Computed values

ScTaFeRu (F4̄3m) was studied in DFT (r2SCAN) (remark: The state that began with all its spins parallel has lost its moments, and lies 9.5 meV per spin above this order in r2SCAN, which is far less than parallel spins do in the model. So its spins don't follow the model, and none of these values can be relied on), where its mean spins by Hirshfeld partitioning (Fe) equals 0.93 μB. Within hybrid DFT (HSE06), Mn on Sn's site in amorphous ZnSnO3 (mean over sites) (remark: this method failed its lab check; a learned potential made the glass; often metastable) is found to have a double acceptor level (−2/−1) above Ev of 3.17 eV and a double acceptor level (−2/−1) below Ec of -0.67 eV. Cu on Si's site in amorphous SiO2 was studied in hybrid DFT (HSE06) (remark: this method missed its lab check; a learned potential made the glass; HSE06 spreads holes too much in silica), where its spread (1σ) across sites of the vertical defect level above Ev for charge 0 to -1 equals 1.44 eV, its spread (1σ) across sites of the vertical defect level above Ev for charge -1 to 0 equals 0.05 eV, its spread (1σ) across sites of the vertical defect level above Ev for charge -1 to -2 equals 0.30 eV and its spread (1σ) across sites of the vertical defect level above Ev for charge -2 to -1 equals 0.12 eV. Electrons in CH₃CsN₂O (P2₁2₁2₁) was studied in HSE06 with spin–orbit coupling, where its S at carrier concentration 1e+21 cm⁻³ and T = 300 K equals -30 μV K⁻¹. Within DFT (r2SCAN), SrLaO2(O2) (Cm) is found to have a root-mean-square displacement of strontium atoms along a at 298 K of 0.087 Å, a b-axis RMS displacement of Sr at 298 K of 0.091 Å, a √⟨u_c²⟩ of Sr at 298 K of 0.091 Å, a root-mean-square displacement of lanthanum atoms along a at 298 K of 0.076 Å, a b-axis RMS displacement of La at 298 K of 0.079 Å and a √⟨u_c²⟩ of La at 298 K of 0.086 Å. Within r²SCAN+rVV10 with HSE06 band edges, ML InSe supported on IrTe₂ (remark: this method failed a lab check: a barrier's change between two contacts, against spectra) is found to have a ΦBn of 0.715 eV and a ΦBp of 1.697 eV. BaFeIrP₂ (I4̄m2) was studied in r²SCAN with spin–orbit coupling, where its magnetocrystalline anisotropy constant equals 5.14 MJ/m³ and its magnetic anisotropy energy (MAE) equals 3.1 meV per magnetic atom. Within r²SCAN with spin–orbit coupling, TaMoMn₄ (F4̄3m) is found to have a magnetocrystalline anisotropy constant of 3.33 MJ/m³ and a magnetic anisotropy energy (MAE) of 0.44 meV per magnetic atom.